Calculated properties

NaMg2TiF8 (space group Cmmm) by r2SCAN+U → Mg–F nearest-neighbor distance 1.96 Å, Ti–F nearest-neighbor distance 1.96 Å, Na–F nearest-neighbor distance 2.15 Å
cubic Mg₃Ni₂Zn (space group Fd-3m, No. 227) by r2SCAN → Ni–Zn nearest-neighbor distance 2.45 Å, Mg–Ni nearest-neighbor distance 2.76 Å
monoclinic Cl₃OPu₂ (space group C2/m, No. 12) by r2SCAN+U → Pu–O nearest-neighbor distance 2.33 Å, Pu–Cl nearest-neighbor distance 2.84 Å
orthorhombic Cu₂GaHoO₇Sr₂ (space group Ima2, No. 46) by r2SCAN → Ga–O nearest-neighbor distance 1.83 Å, Cu–O nearest-neighbor distance 1.91 Å, Ho–O nearest-neighbor distance 2.34 Å, Sr–O nearest-neighbor distance 2.45 Å
monoclinic Br₆Cs₃Rh (space group C2/m, No. 12) by r2SCAN+rVV10 → Rh–Br nearest-neighbor distance 2.49 Å, Cs–Br nearest-neighbor distance 3.39 Å
hexagonal AlPdTh (space group P-62m, No. 189) by r2SCAN → Pd–Al nearest-neighbor distance 2.69 Å, Th–Pd nearest-neighbor distance 3.03 Å
TiNbAlN (space group P-6m2) by r2SCAN → Ti–N nearest-neighbor distance 2.06 Å, Nb–N nearest-neighbor distance 2.19 Å, Ti–Al nearest-neighbor distance 2.82 Å, Nb–Al nearest-neighbor distance 2.85 Å
rhombohedral Ag₄MgO₆ (space group R-3m, No. 166) by r2SCAN → Ag–O nearest-neighbor distance 2.00 Å, Mg–O nearest-neighbor distance 2.09 Å
tetragonal CuHf₂Pd₉ (space group P4/mmm, No. 123) by r2SCAN → Hf–Pd nearest-neighbor distance 2.74 Å, Pd–Cu nearest-neighbor distance 2.75 Å, first-neighbor distance r(Pd–Pd) 2.75 Å
monoclinic Ge₂Na₄PbTe₆ (space group C2, No. 5) by r2SCAN+rVV10 → first-neighbor distance r(Ge–Ge) 2.45 Å, Ge–Te nearest-neighbor distance 2.58 Å, Na–Te nearest-neighbor distance 3.21 Å, Pb–Te nearest-neighbor distance 3.27 Å
La4MgAl (space group C2/m) by r2SCAN → La–Al nearest-neighbor distance 3.30 Å, La–Mg nearest-neighbor distance 3.39 Å
orthorhombic CoF₃Na (space group Cmcm, No. 63) by r2SCAN+U → Co–F nearest-neighbor distance 2.03 Å, Na–F nearest-neighbor distance 2.27 Å
tetragonal As₃BiLa₂Ni₄ (space group P-4m2, No. 115) by r2SCAN → Ni–As nearest-neighbor distance 2.36 Å, Ni–Bi nearest-neighbor distance 2.54 Å, La–Ni nearest-neighbor distance 3.10 Å
monoclinic Ge₂Rh (space group C2/m, No. 12) by r2SCAN → first-neighbor distance r(Ge–Ge) 2.43 Å, Rh–Ge nearest-neighbor distance 2.48 Å
rhombohedral AgMg₂Zn₃ (space group R-3m, No. 166) by r2SCAN → first-neighbor distance r(Zn–Zn) 2.58 Å, Ag–Zn nearest-neighbor distance 2.63 Å, Mg–Ag nearest-neighbor distance 3.03 Å
trigonal C₉H₁₆O (space group P3₁, No. 144) by r2SCAN+rVV10 → H–O nearest-neighbor distance 0.98 Å, C–H nearest-neighbor distance 1.09 Å, first-neighbor distance r(C–C) 1.52 Å
Rb3TaPo3Se (space group R3m) by r2SCAN+rVV10 → Ta–Se nearest-neighbor distance 2.36 Å, Ta–Po nearest-neighbor distance 2.73 Å, Rb–Se nearest-neighbor distance 3.33 Å
orthorhombic Ag₅Al₅Mg₂ (space group Pmmm, No. 47) by r2SCAN → first-neighbor distance r(Al–Al) 2.63 Å, Ag–Al nearest-neighbor distance 2.64 Å, Mg–Ag nearest-neighbor distance 2.93 Å
orthorhombic MnScSi₂ (space group Pbam, No. 55) by r2SCAN → Mn–Si nearest-neighbor distance 2.37 Å, first-neighbor distance r(Si–Si) 2.38 Å, Sc–Si nearest-neighbor distance 2.73 Å
La2ScRh3Sb4 (space group P-4m2) by r2SCAN → Rh–Sb nearest-neighbor distance 2.61 Å, Sc–Sb nearest-neighbor distance 2.81 Å, La–Sb nearest-neighbor distance 3.46 Å
rhombohedral Ce₃Cs₄Se₈U (space group R-3m, No. 166) by r2SCAN+rVV10 → U–Se nearest-neighbor distance 2.98 Å, Ce–Se nearest-neighbor distance 3.00 Å, Cs–Se nearest-neighbor distance 3.60 Å
tetragonal Fe₂Si₃ (space group P-4c2, No. 116) by r2SCAN → Fe–Si nearest-neighbor distance 2.18 Å
monoclinic CoNb₂O₆ (space group C2/m, No. 12) by r2SCAN+U → Nb–O nearest-neighbor distance 1.83 Å, Co–O nearest-neighbor distance 2.04 Å
tetragonal Au₃GePd₄ (space group I4/mmm, No. 139) by r2SCAN → Pd–Au nearest-neighbor distance 2.70 Å, Pd–Ge nearest-neighbor distance 2.70 Å